Computed values

HSE06 on r2SCAN+rVV10 geometries predicts that Sc in place of Al at the 180° domain wall on (21-30) in wurtzite AlN (an IDB* with a kink every 2½ cells, whose step moves those kinks, charge 0, one defect per 123 Å² of wall) (remark: not checked against measurements) has a barrier to the wall stepping through the defect in the more favourable direction of 1.271 eV, a harder-direction activation barrier for a domain-wall step across the defect of 1.280 eV, a highest overall energy barrier for domain-wall motion past the defect in the easier direction of 1.587 eV, an overall DW propagation barrier across the defect site (harder direction) of 1.658 eV and a total barrier to moving the same area of domain wall with no defect present of 1.497 eV.
r2SCAN on r2SCAN+rVV10 geometries gives the F_O point defect in R3c LiNbO3, located at the 180° domain wall with wall plane (11-20) (for the Y wall, with a charge-+1 defect at (0.875, 0.25, 0.625) in rhombohedral coordinates of the non-polar parent and a wall defect density of 1 per 82 Å²) (remark: not checked against measurements; uncorrected for its images' field, which can attract the wall) a barrier to the wall stepping through the defect in the more favourable direction of 0.068 eV, a harder-direction activation barrier for a domain-wall step across the defect of 0.090 eV, a highest overall energy barrier for domain-wall motion past the defect in the easier direction of 0.274 eV and an overall DW propagation barrier across the defect site (harder direction) of 0.312 eV.
PBEsol on r2SCAN+rVV10 geometries predicts that substitutional O on the N site at the 180° domain wall lying in the (21-30) plane of wurtzite AlN (kinked IDB*, kink spacing 2½ cells, migrating by kink motion, charge state +1, one defect per 82 Å² of wall) (remark: not checked against measurements; uncorrected for its images' field, which can attract the wall) has a barrier to the wall stepping through the defect in the more favourable direction of 0.781 eV, a harder-direction activation barrier for a domain-wall step across the defect of 0.783 eV, a highest overall energy barrier for domain-wall motion past the defect in the easier direction of 1.076 eV and an overall DW propagation barrier across the defect site (harder direction) of 1.136 eV.
PBEsol on r2SCAN+rVV10 geometries gives the In_Li point defect in R3c LiNbO3, located at the 180° domain wall with wall plane (11-20) (for the Y wall, with a charge-+2 defect at (0.25, 0.25, 0.25) in rhombohedral coordinates of the non-polar parent and a wall defect density of 1 per 82 Å²) (remark: not checked against measurements; uncorrected for its images' field, which can attract the wall) a barrier to the wall stepping through the defect in the more favourable direction of 0.349 eV, a harder-direction activation barrier for a domain-wall step across the defect of 0.358 eV, a highest overall energy barrier for domain-wall motion past the defect in the easier direction of 0.463 eV and an overall DW propagation barrier across the defect site (harder direction) of 0.470 eV.
HSE06 on r2SCAN+rVV10 geometries predicts that a proton bound to O at the 180° domain wall on (100) in tetragonal PbTiO3 (SrTiO3-clamped a and b axes, net charge +1 on the defect, crystal coordinates (0, 0.5, 0.5) in the non-polar parent cell, defect density on the wall 1 per 65 Å², wall moving as a whole flat front) (remark: not checked against measurements; uncorrected for its images' field, which can attract the wall; may not be converged with the cell's length) has a barrier to the wall stepping through the defect in the more favourable direction of 0.341 eV, a harder-direction activation barrier for a domain-wall step across the defect of 0.521 eV, a highest overall energy barrier for domain-wall motion past the defect in the easier direction of 0.623 eV and an overall DW propagation barrier across the defect site (harder direction) of 0.630 eV.
r2SCAN on r2SCAN+rVV10 geometries predicts that substitutional Zr on the Ga site at the 180° domain wall lying in the (10-10) plane of wurtzite GaN (IDB* boundary (zigzag), defect carrying charge +1, sheet density of one defect per 99 Å², wall translated with a flat profile) (remark: not checked against measurements; uncorrected for its images' field, which can attract the wall) has a barrier to the wall stepping through the defect in the more favourable direction of 2.979 eV, a harder-direction activation barrier for a domain-wall step across the defect of 2.983 eV, a highest overall energy barrier for domain-wall motion past the defect in the easier direction of 3.490 eV and an overall DW propagation barrier across the defect site (harder direction) of 3.532 eV.
PBEsol on r2SCAN+rVV10 geometries gives substitutional Mg on the Al site at the 180° domain wall lying in the (10-10) plane of wurtzite AlN (IDB* boundary (zigzag), defect carrying charge -1, sheet density of one defect per 93 Å², wall translated with a flat profile) (remark: not checked against measurements; uncorrected for its images' field, which can attract the wall) a barrier to the wall stepping through the defect in the more favourable direction of 2.780 eV, a harder-direction activation barrier for a domain-wall step across the defect of 2.980 eV, a highest overall energy barrier for domain-wall motion past the defect in the easier direction of 2.980 eV and an overall DW propagation barrier across the defect site (harder direction) of 3.014 eV.
PBEsol on r2SCAN+rVV10 geometries predicts that a vacancy of O at the 180° domain wall on (010) in polar orthorhombic (Pca21) ZrO2 (with the tetragonal pattern reversed and the polar layers in register, which is locally Pbca, charge +2, defect at (0.25, 0.25, 0.25) of the non-polar parent's cell, 4-fold O site, one defect per 54 Å² of wall, wall moving with oxygen crossing the cation plane) (remark: not checked against measurements; uncorrected for its images' field, which can attract the wall) has a barrier to the wall stepping through the defect in the more favourable direction of 1.026 eV, a harder-direction activation barrier for a domain-wall step across the defect of 1.117 eV, a highest overall energy barrier for domain-wall motion past the defect in the easier direction of 1.194 eV and an overall DW propagation barrier across the defect site (harder direction) of 1.194 eV.
PBEsol on r2SCAN+rVV10 geometries gives Al in place of Hf at the 180° domain wall on (010) in polar orthorhombic (Pca21) Hf0.5Zr0.5O2 (with the tetragonal pattern kept and the polar layers in register, cations ordered in planes that alternate along c, at -2% biaxial strain across the polar axis, charge -1, defect at (0, 0, 0) of the non-polar parent's cell, one defect per 53 Å² of wall, wall moving with oxygen staying in its cation tetrahedron) (remark: not checked against measurements; the periodic cell distorts the wall's potential step; a lower state, in which the wall leaves or distant rows reverse, isn't counted; corrected for a drift in the clean cell's energy; uncorrected for its images' field, which can attract the wall) a barrier to the wall stepping through the defect in the more favourable direction of 0.125 eV and a harder-direction activation barrier for a domain-wall step across the defect of 0.323 eV.
PBEsol on r2SCAN+rVV10 geometries gives Gd substituting for Hf at the 180° domain wall on (100) in ferroelectric orthorhombic (Pca2_1) HfO2 (DW type: tetragonal pattern conserved with no polar-layer offset, charge: -1, defect position in nonpolar parent cell: (0.5, 0, 0.5), DW area per defect: 51 Å², DW motion: O stays in its cation tetrahedron) (remark: not checked against measurements; the fixed cell favours places midway through a step; depends on the cell's width; uncorrected for its images' field, which can attract the wall) a barrier to the wall stepping through the defect in the more favourable direction of 0.193 eV, a harder-direction activation barrier for a domain-wall step across the defect of 0.195 eV, a highest overall energy barrier for domain-wall motion past the defect in the easier direction of 0.371 eV and an overall DW propagation barrier across the defect site (harder direction) of 0.374 eV.
LDA on r2SCAN+rVV10 geometries predicts that an Al_Hf–V_O pair at the 180° domain wall lying in the (010) plane of the polar o-phase (Pca2₁) of HfO2 (with the tetragonal pattern reversed and the polar layers in register, which is locally Pbca, charge +1, defect at (0, 0, 0) and (0.25, -0.25, -0.25) of the non-polar parent's cell, 3-fold O site, one defect per 53 Å² of wall, wall moving with oxygen staying in its cation tetrahedron) (remark: not checked against measurements; uncorrected for its images' field, which can attract the wall) has a barrier to the wall stepping through the defect in the more favourable direction of 0.940 eV, a harder-direction activation barrier for a domain-wall step across the defect of 1.090 eV, a highest overall energy barrier for domain-wall motion past the defect in the easier direction of 1.984 eV and an overall DW propagation barrier across the defect site (harder direction) of 2.249 eV.
HSE06 on r2SCAN+rVV10 geometries gives Zr in place of Hf at the 180° domain wall on (010) in polar orthorhombic (Pca21) Hf0.5Zr0.5O2 (with the tetragonal pattern kept and the polar layers in register, cations ordered in planes that alternate along c, at -2% biaxial strain across the polar axis, charge 0, defect at (0, 0, 0) of the non-polar parent's cell, one defect per 53 Å² of wall, wall moving with oxygen staying in its cation tetrahedron) (remark: not checked against measurements; corrected for a drift in the clean cell's energy) a barrier to the wall stepping through the defect in the more favourable direction of 0.095 eV, a harder-direction activation barrier for a domain-wall step across the defect of 0.136 eV, a highest overall energy barrier for domain-wall motion past the defect in the easier direction of 0.154 eV and an overall DW propagation barrier across the defect site (harder direction) of 0.156 eV.
PBEsol on r2SCAN+rVV10 geometries gives Y in place of Hf at the 180° domain wall on (010) in polar orthorhombic (Pca21) HfO2 (with the tetragonal pattern reversed and the polar layers in register, which is locally Pbca, charge -1, defect at (0, 0, 0) of the non-polar parent's cell, one defect per 53 Å² of wall, wall moving with oxygen staying in its cation tetrahedron) (remark: not checked against measurements; uncorrected for its images' field, which can attract the wall) a barrier to the wall stepping through the defect in the more favourable direction of 1.793 eV, a harder-direction activation barrier for a domain-wall step across the defect of 1.832 eV, a highest overall energy barrier for domain-wall motion past the defect in the easier direction of 2.108 eV and an overall DW propagation barrier across the defect site (harder direction) of 2.145 eV.
HSE06 on r2SCAN+rVV10 geometries gives substitutional Fe on the Al site at the 180° domain wall lying in the (21-30) plane of wurtzite AlN (kinked IDB*, kink spacing 2½ cells, migrating by kink motion, charge state 0, one defect per 82 Å² of wall) (remark: not checked against measurements) a barrier to the wall stepping through the defect in the more favourable direction of 0.939 eV, a harder-direction activation barrier for a domain-wall step across the defect of 0.941 eV, a highest overall energy barrier for domain-wall motion past the defect in the easier direction of 1.076 eV, an overall DW propagation barrier across the defect site (harder direction) of 1.090 eV and a total barrier to moving the same area of domain wall with no defect present of 1.011 eV.
r2SCAN+rVV10 gives N substituting for O at the 180° domain wall on (110) in ferroelectric orthorhombic (Pca2_1) HfO2 (with the tetragonal pattern reversed and the polar layers in register, charge -1, defect at (0.25, 0.75, 0.25) of the non-polar parent's cell, 3-fold O site, one defect per 73 Å² of wall, wall moving with oxygen crossing the cation plane) (remark: not checked against measurements; depends on the cell's width; uncorrected for its images' field, which can attract the wall) a barrier to the wall stepping through the defect in the more favourable direction of 0.236 eV, a harder-direction activation barrier for a domain-wall step across the defect of 0.317 eV, a highest overall energy barrier for domain-wall motion past the defect in the easier direction of 0.340 eV and an overall DW propagation barrier across the defect site (harder direction) of 0.341 eV.
PBEsol on r2SCAN+rVV10 geometries predicts that wz-AlN with V_N at the 180° DW on (10-10) (IDB* (zigzag), biaxial (0001) strain of +4%, defect charge state +1, areal density on the wall 1/(94 Å²), wall motion with no bowing or kinks allowed) (remark: not checked against measurements; uncorrected for its images' field, which can attract the wall) has a barrier to the wall stepping through the defect in the more favourable direction of 1.527 eV, a harder-direction activation barrier for a domain-wall step across the defect of 1.673 eV, a highest overall energy barrier for domain-wall motion past the defect in the easier direction of 1.903 eV and an overall DW propagation barrier across the defect site (harder direction) of 1.917 eV.
PBEsol on r2SCAN+rVV10 geometries gives substitutional H on the N site at the 180° domain wall lying in the (10-10) plane of wurtzite AlN (IDB* boundary (zigzag), defect carrying charge +2, sheet density of one defect per 93 Å², wall translated with a flat profile) (remark: not checked against measurements; uncorrected for its images' field, which can attract the wall) a barrier to the wall stepping through the defect in the more favourable direction of 2.277 eV, a harder-direction activation barrier for a domain-wall step across the defect of 2.993 eV, a highest overall energy barrier for domain-wall motion past the defect in the easier direction of 3.408 eV and an overall DW propagation barrier across the defect site (harder direction) of 3.471 eV.
PBEsol on r2SCAN+rVV10 geometries gives substitutional In on the Ga site at the 180° domain wall lying in the (10-10) plane of wurtzite GaN (IDB* boundary (zigzag), defect carrying charge 0, sheet density of one defect per 99 Å², wall translated with a flat profile) (remark: not checked against measurements) a barrier to the wall stepping through the defect in the more favourable direction of 3.423 eV, a harder-direction activation barrier for a domain-wall step across the defect of 3.500 eV, a highest overall energy barrier for domain-wall motion past the defect in the easier direction of 3.518 eV, an overall DW propagation barrier across the defect site (harder direction) of 3.525 eV and a total barrier to moving the same area of domain wall with no defect present of 3.305 eV.
r2SCAN on r2SCAN+rVV10 geometries predicts that W in place of Zr at the 180° domain wall on (010) in polar orthorhombic (Pca21) ZrO2 (with the tetragonal pattern reversed and the polar layers in register, which is locally Pbca, charge +2, defect at (0, 0, 0) of the non-polar parent's cell, one defect per 54 Å² of wall, wall moving with oxygen crossing the cation plane) (remark: not checked against measurements; uncorrected for its images' field, which can attract the wall) has a barrier to the wall stepping through the defect in the more favourable direction of 0.814 eV, a harder-direction activation barrier for a domain-wall step across the defect of 0.864 eV, a highest overall energy barrier for domain-wall motion past the defect in the easier direction of 0.976 eV and an overall DW propagation barrier across the defect site (harder direction) of 0.977 eV.
HSE06 on r2SCAN+rVV10 geometries gives Ce in place of Hf at the 180° domain wall on (010) in polar orthorhombic (Pca21) Hf0.5Zr0.5O2 (with the tetragonal pattern reversed and the polar layers in register, which is locally Pbca, cations ordered in planes that alternate along c, charge 0, defect at (0, 0, 0) of the non-polar parent's cell, one defect per 53 Å² of wall, wall moving with oxygen crossing the cation plane) (remark: not checked against measurements) a barrier to the wall stepping through the defect in the more favourable direction of 0.922 eV, a harder-direction activation barrier for a domain-wall step across the defect of 0.967 eV, a highest overall energy barrier for domain-wall motion past the defect in the easier direction of 0.952 eV, an overall DW propagation barrier across the defect site (harder direction) of 0.967 eV and a total barrier to moving the same area of domain wall with no defect present of 0.849 eV.
r2SCAN+rVV10 predicts that substitutional Ce on the Al site at the 180° domain wall lying in the (11-20) plane of wurtzite AlN (a-plane (armchair) inversion domain boundary, q = +1, one defect in every 107 Å² of boundary, no bowing during motion) (remark: not checked against measurements; uncorrected for its images' field, which can attract the wall) has a barrier to the wall stepping through the defect in the more favourable direction of 1.589 eV, a harder-direction activation barrier for a domain-wall step across the defect of 1.589 eV, a highest overall energy barrier for domain-wall motion past the defect in the easier direction of 2.123 eV and an overall DW propagation barrier across the defect site (harder direction) of 2.150 eV.
HSE06 on r2SCAN+rVV10 geometries predicts that Si in place of Zr at the 180° domain wall on (010) in polar orthorhombic (Pca21) ZrO2 (with the tetragonal pattern reversed and the polar layers in register, which is locally Pbca, charge 0, defect at (0, 0, 0) of the non-polar parent's cell, one defect per 54 Å² of wall, wall moving with oxygen crossing the cation plane) (remark: not checked against measurements) has a barrier to the wall stepping through the defect in the more favourable direction of 0.533 eV, a harder-direction activation barrier for a domain-wall step across the defect of 0.785 eV, a highest overall energy barrier for domain-wall motion past the defect in the easier direction of 1.092 eV, an overall DW propagation barrier across the defect site (harder direction) of 1.104 eV and a total barrier to moving the same area of domain wall with no defect present of 0.768 eV.
HSE06 on r2SCAN+rVV10 geometries gives In in place of Al at the 180° domain wall on (21-30) in wurtzite AlN (an IDB* with a kink every 2½ cells, whose step moves those kinks, charge 0, one defect per 82 Å² of wall) (remark: not checked against measurements) a barrier to the wall stepping through the defect in the more favourable direction of 0.963 eV, a harder-direction activation barrier for a domain-wall step across the defect of 0.975 eV, a highest overall energy barrier for domain-wall motion past the defect in the easier direction of 1.260 eV, an overall DW propagation barrier across the defect site (harder direction) of 1.269 eV and a total barrier to moving the same area of domain wall with no defect present of 1.011 eV.
r2SCAN on r2SCAN+rVV10 geometries gives H in place of O at the 180° domain wall on (010) in polar orthorhombic (Pca21) HfO2 (with the tetragonal pattern kept and the polar layers in register, charge +1, defect at (0.25, 0.25, 0.25) of the non-polar parent's cell, 4-fold O site, one defect per 53 Å² of wall, wall moving with oxygen staying in its cation tetrahedron) (remark: not checked against measurements; uncorrected for its images' field, which can attract the wall) a barrier to the wall stepping through the defect in the more favourable direction of 0.074 eV, a harder-direction activation barrier for a domain-wall step across the defect of 0.440 eV, a highest overall energy barrier for domain-wall motion past the defect in the easier direction of 0.743 eV and an overall DW propagation barrier across the defect site (harder direction) of 0.743 eV.
HSE06 on r2SCAN+rVV10 geometries gives a vacant O site at the 180° domain wall lying in the (100) plane of the polar o-phase (Pca2₁) of HfO2 (with the tetragonal pattern reversed and the polar layers in register, charge 0, defect at (0.25, 0.25, 0.25) of the non-polar parent's cell, 4-fold O site, one defect per 51 Å² of wall, wall moving with oxygen crossing the cation plane) (remark: not checked against measurements) a barrier to the wall stepping through the defect in the more favourable direction of 0.072 eV, a harder-direction activation barrier for a domain-wall step across the defect of 0.227 eV, a highest overall energy barrier for domain-wall motion past the defect in the easier direction of 0.227 eV, an overall DW propagation barrier across the defect site (harder direction) of 0.228 eV and a total barrier to moving the same area of domain wall with no defect present of 0.097 eV.
r2SCAN on r2SCAN+rVV10 geometries gives Gd in place of Hf paired with a vacancy of O at the 180° domain wall on (010) in polar orthorhombic (Pca21) Hf0.5Zr0.5O2 (with the tetragonal pattern reversed and the polar layers in register, which is locally Pbca, cations ordered in planes that alternate along c, charge +1, defect at (0, 0, 0) and (0.25, -0.25, -0.25) of the non-polar parent's cell, 3-fold O site, one defect per 53 Å² of wall, wall moving with oxygen crossing the cation plane) (remark: not checked against measurements; the defect partly reverses its neighbours; the defect changes its form as the wall passes; a layer can be half reversed, so the wall's places are only nominal; the defect's form is only metastable; a well on the path isn't counted; uncorrected for its images' field, which can attract the wall) a barrier to the wall stepping through the defect in the more favourable direction of 1.075 eV, a harder-direction activation barrier for a domain-wall step across the defect of 1.229 eV, a highest overall energy barrier for domain-wall motion past the defect in the easier direction of 1.276 eV and an overall DW propagation barrier across the defect site (harder direction) of 1.506 eV.
r2SCAN+rVV10 predicts that substitutional Ba on the Al site at the 180° domain wall lying in the (10-10) plane of wurtzite AlN (IDB* boundary (zigzag), defect carrying charge -1, sheet density of one defect per 93 Å², wall translated with a flat profile) (remark: not checked against measurements; uncorrected for its images' field, which can attract the wall) has a barrier to the wall stepping through the defect in the more favourable direction of 3.919 eV, a harder-direction activation barrier for a domain-wall step across the defect of 4.021 eV, a highest overall energy barrier for domain-wall motion past the defect in the easier direction of 4.178 eV and an overall DW propagation barrier across the defect site (harder direction) of 4.294 eV.
PBEsol on r2SCAN+rVV10 geometries predicts that N replacing O at the 180° (100) DW in tetragonal-phase PbTiO3 (SrTiO3-clamped a and b axes, net charge -1 on the defect, crystal coordinates (0.5, 0.5, 0) in the non-polar parent cell, defect density on the wall 1 per 65 Å², wall moving as a whole flat front) (remark: not checked against measurements; uncorrected for its images' field, which can attract the wall) has a barrier to the wall stepping through the defect in the more favourable direction of 0.222 eV, a harder-direction activation barrier for a domain-wall step across the defect of 0.223 eV, a highest overall energy barrier for domain-wall motion past the defect in the easier direction of 0.464 eV and an overall DW propagation barrier across the defect site (harder direction) of 0.465 eV.
HSE06 on r2SCAN+rVV10 geometries predicts that substitutional Si on the Zn site at the 180° domain wall lying in the (21-30) plane of wurtzite ZnO (kinked IDB*, kink spacing 2½ cells, migrating by kink motion, charge state +2, one defect per 89 Å² of wall) (remark: not checked against measurements; uncorrected for its images' field, which can attract the wall) has a barrier to the wall stepping through the defect in the more favourable direction of 0.930 eV, a harder-direction activation barrier for a domain-wall step across the defect of 0.939 eV, a highest overall energy barrier for domain-wall motion past the defect in the easier direction of 0.930 eV and an overall DW propagation barrier across the defect site (harder direction) of 1.048 eV.
HSE06 on r2SCAN+rVV10 geometries gives Gd substituting for Zr at the 180° domain wall on (010) in ferroelectric orthorhombic (Pca2_1) ZrO2 (Pbca-like wall, tetragonal mode reversed, polar layers in registry, charge state -1, defect at (0, 0, 0) in the nonpolar parent cell, one defect per 54 Å² of wall, wall motion with O passing through the cation plane) (remark: not checked against measurements; uncorrected for its images' field, which can attract the wall) a barrier to the wall stepping through the defect in the more favourable direction of 0.851 eV, a harder-direction activation barrier for a domain-wall step across the defect of 0.882 eV, a highest overall energy barrier for domain-wall motion past the defect in the easier direction of 0.851 eV and an overall DW propagation barrier across the defect site (harder direction) of 0.882 eV.
LDA on r2SCAN+rVV10 geometries predicts that B in place of Al at the 180° domain wall on (10-10) in wurtzite AlN (the zigzag inversion boundary IDB*, at -2% biaxial strain across the polar axis, charge 0, one defect per 92 Å² of wall, wall moving held flat) (remark: not checked against measurements) has a barrier to the wall stepping through the defect in the more favourable direction of 3.376 eV, a harder-direction activation barrier for a domain-wall step across the defect of 3.462 eV, a highest overall energy barrier for domain-wall motion past the defect in the easier direction of 3.917 eV, an overall DW propagation barrier across the defect site (harder direction) of 3.917 eV and a total barrier to moving the same area of domain wall with no defect present of 3.702 eV.
r2SCAN on r2SCAN+rVV10 geometries predicts that substitutional La on the Al site at the 180° domain wall lying in the (10-10) plane of wurtzite AlN (IDB* boundary (zigzag), defect carrying charge 0, sheet density of one defect per 93 Å², wall translated with a flat profile) (remark: not checked against measurements) has a barrier to the wall stepping through the defect in the more favourable direction of 3.485 eV, a harder-direction activation barrier for a domain-wall step across the defect of 3.522 eV, a highest overall energy barrier for domain-wall motion past the defect in the easier direction of 3.618 eV, an overall DW propagation barrier across the defect site (harder direction) of 3.674 eV and a total barrier to moving the same area of domain wall with no defect present of 3.110 eV.